{"compound": "HfZrTi2Mn8", "space_group": "R3m", "method": "r2SCAN meta-GGA", "ΔH_f [eV per atom]": -0.12}
{"compound": "rhombohedral Li3Nb2O6", "space_group": "R32, #155", "method": "r2SCAN meta-GGA", "ΔH_f [eV per atom]": -2.62}
{"compound": "rhombohedral TaB6", "space_group": "R-3m, #166", "method": "r2SCAN meta-GGA", "ΔH_f [eV per atom]": -0.27}
{"compound": "tetragonal V(AsO4)F", "space_group": "P4_1, #76", "method": "r2SCAN+U+rVV10", "ΔH_f [eV per atom]": -1.95}
{"compound": "triclinic Ag4WTe4", "space_group": "P-1, #2", "method": "r2SCAN+rVV10", "ΔH_f [eV per atom]": -0.06}
{"compound": "monoclinic Cu2ScAlO4", "space_group": "C2/m, #12", "method": "r2SCAN meta-GGA", "ΔH_f [eV per atom]": -2.40}
{"compound": "orthorhombic ZrZnBi2", "space_group": "Cmc2_1, #36", "method": "r2SCAN+rVV10", "ΔH_f [eV per atom]": -0.26}
{"compound": "tetragonal CaMgCo2N2", "space_group": "P-4m2, #115", "method": "r2SCAN meta-GGA", "ΔH_f [eV per atom]": -0.54}
{"compound": "CaCuO2", "space_group": "I41/amd", "method": "r2SCAN+U", "ΔH_f [eV per atom]": -2.00}
{"compound": "tetragonal CoNi2P", "space_group": "I-4, #82", "method": "DFT (PBEsol)", "ΔH_f [eV per atom]": -0.46}
{"compound": "trigonal LiBa3RuMoO9", "space_group": "P-3m1, #164", "method": "r2SCAN+U+rVV10", "ΔH_f [eV per atom]": -2.50}
{"compound": "Rb2HfW3O12", "space_group": "R-3m", "method": "r2SCAN+rVV10", "ΔH_f [eV per atom]": -2.64}
{"compound": "tetragonal TaBeB", "space_group": "I4_1md, #109", "method": "r2SCAN meta-GGA", "ΔH_f [eV per atom]": -0.73}
{"compound": "rhombohedral Cu3GaO3", "space_group": "R-3m, #166", "method": "r2SCAN meta-GGA", "ΔH_f [eV per atom]": -1.03}
{"compound": "triclinic CuSeO3 (copper selenite)", "space_group": "P-1, #2", "method": "r2SCAN+rVV10", "ΔH_f [eV per atom]": -0.80, "experimental value": "CuSeO3 (orthorhombic, Pbca): formation enthalpy = -431.5 kJ/mol (298 K)"}
{"compound": "NiAs2S4", "space_group": "P21/m", "method": "r2SCAN+rVV10", "ΔH_f [eV per atom]": -0.25}
{"compound": "monoclinic CoGaSe3", "space_group": "C2/m, #12", "method": "r2SCAN+rVV10", "ΔH_f [eV per atom]": -0.42}
{"compound": "Zn4In2O6(O2)", "space_group": "P2/m", "method": "r2SCAN meta-GGA", "ΔH_f [eV per atom]": -1.44}
{"compound": "monoclinic Lu3MgZrN5", "space_group": "Cm, #8", "method": "r2SCAN meta-GGA", "ΔH_f [eV per atom]": -1.86}
{"compound": "hexagonal Ru4B5", "space_group": "P6_3/mmc, #194", "method": "r2SCAN meta-GGA", "ΔH_f [eV per atom]": -0.36}
{"compound": "triclinic ScTeI7", "space_group": "P-1, #2", "method": "r2SCAN+rVV10", "ΔH_f [eV per atom]": -0.71}
{"compound": "triclinic CoGaTaS5", "space_group": "P-1, #2", "method": "r2SCAN+rVV10", "ΔH_f [eV per atom]": -0.74}
{"compound": "orthorhombic CaMn4Al6Si2", "space_group": "Immm, #71", "method": "r2SCAN meta-GGA", "ΔH_f [eV per atom]": -0.29}
{"compound": "Ga5Ge2", "space_group": "Cm", "method": "r2SCAN meta-GGA", "ΔH_f [eV per atom]": 0.01}